Computed values

cubic Al (aluminum) [Fm-3m], Cr on Al's site at the coherent twin boundary on (111) by r2SCAN => nearest-neighbour distance of Cr at the site closest to the fault plane 2.786 Å, Cr nearest-neighbour distance far from the fault plane 2.78 Å, relaxation volume far from the fault -3.2 Å^3
amorphous InGaZnO4, O atom (bonded to 4 In; 2.58 Å from the defect) at interstitial H (charge +1; as a hydroxyl; nearest metals In at 2.4 Å, In at 2.7 Å, Zn at 2.8 Å, Ga at 2.8 Å and In at 2.9 Å) by LAK on r2SCAN geometries (remark: such values missed their lab check; a learned potential made the glass) => ¹⁷O quadrupole coupling constant (C_Q) -2.05 MHz